{"formula": "CaTi2Ga4", "sg": "I4/mmm", "xc": "PBEsol+DMFT", "largest paramagnetic-state d-shell local moment at long times [μ_B]": 0.336, "largest equal-time local magnetic moment of any d shell [μ_B]": 1.676, "mass enhancement factor": 1.220}
{"formula": "GeSiN2O", "sg": "Pc", "case": "chlorine dopant on an oxygen site (Cl_O) (next to 1 Ge and 1 Si), 1 in 8", "xc": "SevenNet-0+D3(BJ) (machine-learned potential)", "substitutional energy [eV]": 2.62}
{"formula": "HfZr2TiS8", "sg": "Pm", "case": "sheet, 2 layers", "xc": "HSE06+D3", "IP [eV]": 6.84}
{"formula": "FrMnSb", "sg": "P4/nmm", "case": "neutral Fr interstitial, 24-atom cell, from the pure elements", "xc": "r²SCAN", "formation enthalpy [eV]": 3.24}
{"formula": "H4NI phase III", "case": "tellurium dopant on an iodine site (Te_I), 1 in 8", "xc": "PBEsol+SOC", "remark": "doubtful: the moment doesn't fit the electron count, so bands are partly filled on this k-mesh", "net spin magnetisation per cell [μ_B]": 0.653, "largest on-site spin moment [μ_B]": 0.262, "highest atom-resolved orbital moment mL in absolute value [μ_B]": 0.060}
{"formula": "Ga3Al2BAs6", "sg": "P3m1", "xc": "M06-SX", "theoretical maximum bandgap in the neighbourhood of the Fermi energy [eV]": 0.920, "theoretical E_gap (HOMO-LUMO) [eV]": 0.920}
{"formula": "PrTeCl", "sg": "P4/nmm", "case": "(100) surface, 4.4 Å film", "xc": "GGA-PBEsol", "surface energy per unit area [J/m^2]": 0.31}
{"formula": "Pt3Cu2Al10", "sg": "C2/m", "case": "neutral aluminum interstitial (Al_i), 45-atom cell", "xc": "GGA-PBEsol", "electronic density of states near the Fermi level (within about 0.4 eV) [states/eV per atom]": 0.329}